First-principles data

## α-cristobalite SiO2(101) with 4.9 single silanols per nm², O atom (in C9H22O4V; bonded to C and V; one of 3 alike) of the adsorbed product of the step O-H* + VO(OiPr)3 → O-V(OH)(OiPr)3*, coverage 0.61 per nm²
PBEsol ΔSCF on r²SCAN+rVV10 geometries results
remark: its lab check passed, but had no case like this; the product may have lower forms
binding energy Eb of the oxygen 1s level with respect to the vacuum level of the surface without adsorbates (calibrated to one measured line): 537.26 eV
O 1s CLS relative to the substrate component: -0.68 eV

## unfunctionalized (0001) face of hexagonal La2O3, surface O atom (bonded to 4 La; 1.0 Å below the adsorbate-free surface's top heavy atom) beside reacted SiH2Cl2 (split into ClH2Si (on La and O) and Cl (on La)), 0.83 nm⁻² coverage
r²SCAN ΔSCF on r²SCAN+rVV10 geometries results
remark: its lab check passed, but had no case like this; other products may be lower; a little less sure, as it converged slowly
binding energy Eb of the oxygen 1s level with respect to the vacuum level of the surface without adsorbates (calibrated to one measured line): 532.95 eV

## clean α-Al2O3(0001) slab, surface O atom (bonded to 3 Al, and to C of the adsorbate; level with the adsorbate-free surface's top heavy atom) beside intact adsorbed HCHO, 0.73 nm⁻² coverage
HSE06 ΔSCF on r²SCAN+rVV10 geometries results
binding energy Eb of the oxygen 1s level with respect to the vacuum level of the surface without adsorbates (calibrated to one measured line): 536.90 eV
O 1s CLS relative to the substrate component: 1.66 eV

## bare Ir(111) slab, O atom (in C5O5W; bonded to C; O-C 1.14 Å; one of 3 alike) of the adsorbed product of the step W(CO)6 → W(CO)5* + CO*, 0.98 nm⁻² coverage
r²SCAN ΔSCF on r²SCAN+rVV10 geometries results
remark: its lab check passed, but had no case like this; the product may have lower forms
O 1s binding energy (referenced to the Fermi level, calibrated to one measured line): 532.11 eV

## (-111)-oriented monoclinic HfO2 after surface hydroxylation (2.3 × 10¹⁴ terminal and 2.3 × 10¹⁴ bridging OH groups/cm²), surface O atom (bonded to Hf, and to V of the adsorbate; accepting an H bond from O; level with the adsorbate-free surface's top heavy atom) beside the adsorbed product of the step O-H* + VO(OiPr)3 → O-VO(OiPr)2* + iPrOH, 0.76 nm⁻² coverage
PBEsol ΔSCF on r²SCAN+rVV10 geometries results
remark: its lab check passed, but had no case like this; the product may have lower forms
binding energy Eb of the oxygen 1s level with respect to the vacuum level of the surface without adsorbates (calibrated to one measured line): 535.51 eV
O 1s CLS relative to the substrate component: 0.17 eV

## TiO2(001) (anatase, hydroxylated, terminal OH at 4.7 nm⁻²), O atom (in CHO2; bonded to C, and to Ti of the surface; one of 2 alike) of the adsorbed product of the step OH* + HCOOH → O2CH* + H2O, 0.78 nm⁻² coverage
PBEsol ΔSCF on r²SCAN+rVV10 geometries results
remark: the real surface's full reconstruction is left out; the product may have lower forms
binding energy Eb of the oxygen 1s level with respect to the vacuum level of the surface without adsorbates (calibrated to one measured line): 538.04 eV
O 1s CLS relative to the substrate component: 2.36 eV

## bare Cu(100) slab, O atom (bonded to C, and to Cu of the surface; accepting an H bond from O) of intact adsorbed acetylacetone (enol), 0.99 nm⁻² coverage
RPBE ΔSCF on r²SCAN+rVV10 geometries results
remark: its lab check passed, but had no case like this
O 1s binding energy (referenced to the Fermi level, calibrated to one measured line): 530.75 eV

## hydroxylated monoclinic ZrO2(-111) surface (4.5 bridging OH/nm²), surface O atom (bonded to H and Zr, and to Hf of the adsorbate; 0.9 Å above the adsorbate-free surface's top heavy atom) beside intact adsorbed HfI4, 0.75 nm⁻² coverage
HSE06 ΔSCF on r²SCAN+rVV10 geometries results
remark: its lab check passed, but had no case like this; a bond of the surface opens
binding energy Eb of the oxygen 1s level with respect to the vacuum level of the surface without adsorbates (calibrated to one measured line): 536.39 eV
O 1s CLS relative to the substrate component: 1.76 eV